Computed values

HSE06 gives In_P near the Al₂O₃/In-terminated InP(001) interface (7.8 Å into the InP from interface 2, the lower cation-terminated (001) face of InP against Al2O3, at a site bonded to 4 In, Fermi level at the VBM of InP, against tetragonal In and black P) (remark: one site in one model; a hybrid's energy for a metal is a doubtful reference; not checked against measurements) a formation energy, charge state +2 of 2.03 eV, a formation energy, charge state +1 of 2.39 eV, a formation energy, charge state 0 of 2.98 eV, a formation energy, charge state -1 of 3.92 eV and a formation energy, charge state -2 of 5.29 eV.

RPBE//rev-vdW-DF2 gives Si* on Rh(100) (remark: the same calculation in rev-vdW-DF2 missed its lab check) an energy of formation from SiH₄(g) and H₂(g) of -1.85 eV.

HSE06 gives an Al vacancy near the interface of Al₀.₅Ga₀.₅N strained in-plane to the GaN(0001) lattice (6.0 Å into the Al0.5Ga0.5N from interface 2, the N face, (000-1), of GaN against Al0.5Ga0.5N, at a site bonded to 4 N, Fermi level at the VBM of GaN, against fcc Al) (remark: one site in one model; a broken-symmetry spin state; a hybrid's energy for a metal is a doubtful reference; not checked against measurements) a formation energy, charge state +1 of 9.18 eV.

HISS predicts that interstitial O near the interface of amorphous Al2O3 on amorphous InGa3Zn2O8 (6.9 Å into the amorphous InGa3Zn2O8 from interface 2, bonded to 2 O at charge +2, bonded to 1 Ga + 2 In at charge -2, Fermi level at the VBM of amorphous InGa3Zn2O8, against O2 molecules) (remark: one site in one model; includes a wider rearrangement of the stack; the defect moves or rebonds away from this site; its depth differs with its charge; not checked against measurements) has a formation energy, charge state -2 of 5.57 eV.

RPBE//rev-vdW-DF2 predicts that C₂H₅-precovered Ru(0001) (4.9 C₂H₅ per nm²) with adsorbed CH₃CH₂O (1.02 nm² surface supercell) (remark: the same calculation in rev-vdW-DF2 missed its lab check on clean surfaces; the layer has a lower arrangement that the search missed; the search may have missed a lower arrangement of the layer) has a formation energy taking CH₄(g), H₂O(g) and H₂(g) as reference states of 2.54 eV and a ΔE_ads relative to the clean surface (positive = weaker adsorption) of 0.70 eV.

RPBE//rev-vdW-DF2 predicts that COOH adsorbed on Al/Cu-terminated θ-CuAl2(101) (remark: the same calculation in rev-vdW-DF2 missed its lab check) has a formation energy taking H₂O(g), CH₄(g) and H₂(g) as reference states of 2.02 eV.

HSE06 predicts that interstitial H in amorphous In-W oxide (In:W = 14:1) (mean over sites, Fermi level at the conduction band minimum, against ½H2) (remark: a learned potential made the glass; not checked against measurements; single trapped electrons weren't searched, and may be lower in hybrids; some of its traps are shallow in r2SCAN, and may ionise in a larger cell) has a formation energy of the defect in the -1 charge state of 0.69 eV.

RPBE//rev-vdW-DF2 predicts that CO-precovered Ir(111) (3.9 CO per nm²) with adsorbed HCO (1.03 nm² surface supercell) (remark: the same calculation in rev-vdW-DF2 missed its lab check on clean surfaces) has a formation energy taking CH₄(g), H₂O(g) and H₂(g) as reference states of 2.11 eV and a ΔE_ads relative to the clean surface (positive = weaker adsorption) of 0.32 eV.

HSE06 predicts that substitutional In on an Hf site near the amorphous HfO₂/amorphous In₂O₃ interface (in a-HfO₂ at 5.4 Å from interface 1, site with 7 bonds to O, E_F set at the a-In₂O₃ valence-band edge, against tetragonal In and hcp Hf phases) (remark: one site in one model; includes a wider rearrangement of the stack; a hybrid's energy for a metal is a doubtful reference; not checked against measurements) has a formation energy, charge state +1 of 6.58 eV.

RPBE//rev-vdW-DF2 predicts that Al(CH₃)₃I* on Al-terminated D0₂₃ (tI16) ZrAl₃(110) (remark: the same calculation in rev-vdW-DF2 missed its lab check; an adsorbate has partly split) has an E_form using solid Al and CH₄, HI and H₂ gases as references of 0.54 eV.

DD-PBE0 predicts that interstitial O in amorphous Ga-Zn oxide (Ga:Zn = 2:1) (mean over sites, Fermi level at the conduction band minimum, against ½O2) (remark: a learned potential made the glass; not checked against measurements, and a related check on crystals missed) has a formation energy of the defect in the 0 charge state of 1.08 eV and a formation energy of the defect in the -2 charge state of -3.27 eV.

HISS gives substitutional Zn on an Hf site near the amorphous HfO₂/amorphous InGaZn₄O₇ interface (1.7 Å into amorphous HfO₂ from interface 1, site bonded to 7 O, E_F at the VBM of amorphous InGaZn₄O₇, vs hcp Zn and hcp Hf) (remark: one site in one model; a hybrid's energy for a metal is a doubtful reference; not checked against measurements) a formation energy, charge state -2 of 13.28 eV.

optB88-vdW//rev-vdW-DF2 predicts that the CHCHCCHC–MoSi₂(110) adsorption system (tetragonal substrate, molybdenum/silicon surface termination) (remark: the same calculation in rev-vdW-DF2 missed its lab check) has an energy of formation from CH₄(g) and H₂(g) of 5.38 eV.

RPBE//rev-vdW-DF2 predicts that Ti(CH3CH(CH3)O)2 adsorbed on Si/Ti-terminated C54-TiSi2(131) (axes a < b < c) (remark: the same calculation in rev-vdW-DF2 missed its lab check) has an E_form using solid Ti and CH₄, H₂O and H₂ gases as references of 1.54 eV.

r²SCAN gives V_O near the SiO₂/polar-face 4H-SiC interface (model 3) (0.8 Å into the amorphous SiO2 from interface 1, the Si face, (0001), of 4H-SiC against SiO2, at a site bonded to 2 Si, Fermi level at the VBM of 4H-SiC, against O2 molecules) (remark: one site in one model; not checked against measurements) a formation energy, charge state +2 of 5.84 eV, a formation energy, charge state +1 of 6.00 eV and a formation energy, charge state 0 of 4.61 eV.

HSE06 gives interstitial O near the interface of amorphous ZrO2 on amorphous Al2O3 (3.2 Å into the amorphous ZrO2 from interface 2, bonded to 2 O at charge +2, bonded to 3 Zr at charge -2, Fermi level at the VBM of amorphous ZrO2, against O2 molecules) (remark: one site in one model; its depth differs with its charge; not checked against measurements) a formation energy, charge state +2 of -1.53 eV.